First-principles data

MS0 run on Mg3Cd2O5 (space group R-3m) finished: volume = 10.9 Å³/atom
DFT (PBEsol) run on Ta2NbAsP2 (space group Amm2) finished: density of states within about 0.2 eV of the Fermi level = 0.172 states/eV per atom
PBE0 run on In3GaP3Sb (space group R3m), uniaxially strained by +3% along [1-100] finished: calculated band gap = 1.15 eV
r2SCAN meta-GGA run on Ti4RuPd (space group P4/mmm) finished: lowest optical phonon at the zone centre (negative if imaginary) = 105.0 cm⁻¹
HISS run on CaZr2Pt2 (space group I4/mmm) (remark: without LO-TO splitting) finished: top optical phonon = 236 cm-1
WC run on PdNiAuIn (space group Pmmm), (001) in-plane biaxial strain of -3%, no out-of-plane cell relaxation (remark: doubtful) finished: mean Fermi velocity = 4.307 10⁵ m/s
DFT (PBEsol) run on BaLaRh2Ge2 (space group P4mm) (remark: without LO-TO splitting) finished: top optical phonon = 235 cm-1
rVV10 run on LaHBr2 (space group R3m) finished: energy of formation = -1.84 eV/atom